According to PBE, trinickel disulfide (space group R32, #155) has a ρ_0λ along c of 18.54 10⁻¹⁶ Ω m².

According to PBE+D3(BJ), tantalum diselenide (space group P6₃/mmc, #194) (at p = 1 GPa) has a ρ_0λ along c of 48.51 10⁻¹⁶ Ω m².

At the AM05 level, Bi₂Ag (space group R3̄m, #166) shows a ρ_0λ along c of 12.17 10⁻¹⁶ Ω m².

At the PBEsol level, Fe₂SrP₂ (space group I4/mmm, #139) shows a ρ_0λ along c of 19.30 10⁻¹⁶ Ω m².

At the PBE level, WZrSi (space group P3m1, #156) (remark: doubtful) shows a ρ_0λ along c of 26.65 10⁻¹⁶ Ω m².

According to PBEsol, Al₃CuIr (space group P3m1, #156) (cell parameters taken from CoCuAl₃) has a ρ_0λ along c of 24.37 10⁻¹⁶ Ω m².

At the PBE level, Al₃AuLa (space group I4mm, #107) (cell parameters taken from LaCuAl₃) shows a ρ_0λ along c of 22.88 10⁻¹⁶ Ω m².

According to PBE, Au₂CaSi₂ (space group I4/mmm, #139) (cell parameters taken from LaAu₂Si₂) has a ρ_0λ along c of 12.64 10⁻¹⁶ Ω m².

At the PBEsol level, Al₃NiPt (space group P3m1, #156) shows a ρ_0λ along c of 23.79 10⁻¹⁶ Ω m².

At the PBEsol level, hcp silver shows a ρ_0λ along c of 8.730 10⁻¹⁶ Ω m².

At the PBE level, WHfTaC₃ (space group I4mm, #107) (cell parameters taken from TaNbWC₃) shows a ρ_0λ along c of 17.05 10⁻¹⁶ Ω m².

At the PBE level, Ni₂LaGe₂ (space group I4/mmm, #139) shows a ρ_0λ along c of 9.677 10⁻¹⁶ Ω m².